DFT results

With RPBE, we obtain for V_MoV_Si in MoSi₂ (I4/mmm, tetragonal) (remark: the same calculation in r2SCAN missed its lab check on diffusion in compounds; a lower path may exist; uses lower magnetic states in which it wasn't relaxed; may not be converged with the cell's size) a basal-plane diffusion activation energy Q, E_f + Em, stoichiometric composition at 300 °C of 7.28 eV and a Q∥c (formation plus migration), stoichiometric crystal at 300 °C of 8.16 eV.